Simulation summary

RbTlTiO3 in Cmcm | r2SCAN meta-GGA | effective electron mass in the c direction: 1.4 mₑ | electron effective mass me* along the a direction: 1.6 mₑ | me* along b: 12 mₑ
monoclinic thallium mercury uranium sulfide (Tl2HgUS4) in P2/m, #10 | r²SCAN+rVV10 | me* along b: 1.2 mₑ | effective electron mass in the c direction: 1.8 mₑ
monoclinic CeSeBr in P21/c, #14 | r²SCAN+rVV10 | electron m* at 13° relative to the c axis: 22 mₑ | CB effective mass me* at 13° from the a* direction: 46 mₑ
Ti(IO3)4 in P-1 | r2SCAN meta-GGA | electron effective mass me* at 25° to [101]: 0.55 mₑ | conduction-band effective mass at 15° to the b direction: 1.3 mₑ | electron effective mass me* at 20° to [10−1]: 2.0 mₑ
Ba2AgAlS4 in P21/c | r²SCAN+rVV10 | electron effective mass me* along the a direction: 0.31 mₑ | effective mass of electrons along the ab-plane normal: 0.65 mₑ | me* along b: 0.88 mₑ
orthorhombic potassium palladium sulfide (K2PdS2) in Immm, #71 | r2SCAN meta-GGA | electron effective mass me* along the a direction: 0.42 mₑ | me* along b: 0.67 mₑ | effective electron mass in the c direction: 31 mₑ
monoclinic Pb2Cs2TeSe2 in C2/m, #12 | r²SCAN+rVV10 | me* along b: 0.24 mₑ | CB effective mass me* at 5° from the a* direction: 0.44 mₑ | electron m* at 5° relative to the c axis: 2.4 mₑ
Cd3Zn3(BO3)4 in R3 | r2SCAN meta-GGA | electron effective mass in the ab plane: 0.40 mₑ | effective electron mass in the c direction: 0.43 mₑ
triclinic C7H6BFO3 in P-1, #2 | r²SCAN+rVV10 | electron effective mass me* at 8° from a: 5.5 mₑ | electron effective mass at 7° from the normal to the ac plane: 14 mₑ | electron m* at 17° relative to the c axis: 28 mₑ
monoclinic C13H14N2O4S2 in P21, #4 | r²SCAN+rVV10 | me* along b: 2.0 mₑ | effective electron mass in the c direction: 8.6 mₑ
RbBiTe2 in R-3m | r²SCAN+rVV10 | electron effective mass in the ab plane: 0.13 mₑ | effective electron mass in the c direction: 1.4 mₑ
PrTmS3 in P21/m | r2SCAN meta-GGA | me* along b: 0.33 mₑ | electron effective mass me* at 21° from a: 0.53 mₑ | electron effective mass me* at 3° to [101]: 0.57 mₑ
monoclinic potassium tantalum molybdenum oxide (K3Ta2MoO9) in C2/m, #12 | r²SCAN+U | electron effective mass along [101]: 0.36 mₑ | electron effective mass perpendicular to that direction: 0.71 mₑ
Na3Mg2TcO6 in C2/m | r2SCAN meta-GGA | CB effective mass me* at 3° from the a* direction: 5.3 mₑ | me* along b: 6.4 mₑ | electron m* at 3° relative to the c axis: 9.2 mₑ
rhombohedral GeSe in R3m, #160 | r2SCAN meta-GGA | electron effective mass in the ab plane: 0.32 mₑ | effective electron mass in the c direction: 0.16 mₑ
Rb2Sr2NpS6 in C2/m | r²SCAN+rVV10 | me* along b: 1.9 mₑ | conduction-band effective mass along the bc-plane normal: 4.8 mₑ | effective electron mass in the c direction: 12 mₑ
trigonal lithium bismuth manganese fluoride (LiBiMnF6) in P-31c, #163 | r²SCAN+U | electron effective mass in the ab plane: 0.92 mₑ | effective electron mass in the c direction: 1.0 mₑ
Na2FeSnF6 in P1 | r²SCAN+U | electron effective mass me* at 10° from the (001) normal: 0.76 mₑ | electron effective mass me* at 17° from a: 0.92 mₑ | conduction-band effective mass at 15° to the b direction: 0.94 mₑ
LiUI6 in P-31m | r²SCAN+rVV10 | electron effective mass in the ab plane: 7.3 mₑ | effective electron mass in the c direction: 4.3 mₑ
monoclinic RbYN4H8 in C2/c, #15 | r2SCAN meta-GGA | me* along b: 0.47 mₑ | electron effective mass me* at 2° from a: 0.49 mₑ | electron effective mass me* at 2° from the (001) normal: 0.52 mₑ
K4CuAuSb2 in C2/m | r²SCAN+rVV10 | electron m* at 2° relative to the c axis: 0.20 mₑ | me* along b: 0.75 mₑ | CB effective mass me* at 2° from the a* direction: 0.88 mₑ
monoclinic zinc phosphide (ZnP4) in P21/c, #14 | r2SCAN meta-GGA | CB effective mass me* at 19° from the a* direction: 0.27 mₑ | electron m* at 19° relative to the c axis: 0.61 mₑ | me* along b: 0.65 mₑ
orthorhombic copper tantalum selenide (CuTaSe3) in Pnma, #62 | r2SCAN meta-GGA | me* along b: 0.46 mₑ | electron effective mass me* along the a direction: 2.1 mₑ | effective electron mass in the c direction: 6.1 mₑ
monoclinic K2NiCO7P in P21/m, #11 | r²SCAN+U | conduction-band effective mass along the bc-plane normal: 41 mₑ
RbAgScCl5 in C2/c | r²SCAN+rVV10 | effective mass of electrons along the ab-plane normal: 0.92 mₑ | electron effective mass me* along the a direction: 2.7 mₑ | me* along b: 2.9 mₑ
orthorhombic Sr2TeSe5 in P21212, #18 | r²SCAN+rVV10 | effective electron mass in the c direction: 0.19 mₑ | me* along b: 0.84 mₑ | electron effective mass me* along the a direction: 3.8 mₑ
orthorhombic uranium niobium oxide (UNbO5) in P2221, #17 | r²SCAN+U | effective electron mass in the c direction: 1.2 mₑ | me* along b: 1.6 mₑ | electron effective mass me* along the a direction: 25 mₑ
monoclinic sodium protactinium neptunium oxide (Na2PaNpO6) in P21/c, #14 | r2SCAN meta-GGA | electron effective mass me* at 14° from a: 47 mₑ
monoclinic calcium yttrium neptunium nitride (Ca2YNpN4) in P2/m, #10 | r2SCAN meta-GGA | electron effective mass me* at 9° from a: 1.0 mₑ | me* along b: 1.4 mₑ | electron effective mass me* at 9° from the (001) normal: 2.7 mₑ
triclinic Hf2ON2 in P1, #1 | r2SCAN meta-GGA | electron effective mass me* at 19° from the (001) normal: 0.62 mₑ | electron effective mass me* at 19° to [11−1]: 0.66 mₑ | electron effective mass me* at 20° from a: 0.69 mₑ
Cs3Sm3PuS8 in R-3m | r²SCAN+rVV10 | electron effective mass in the ab plane: 7.3 mₑ
monoclinic thallium mercury plutonium sulfide (Tl2HgPuS4) in P2/m, #10 | r²SCAN+rVV10 | electron effective mass along [10−1]: 9.1 mₑ | electron effective mass me* at 9° to [101]: 30 mₑ | me* along b: 33 mₑ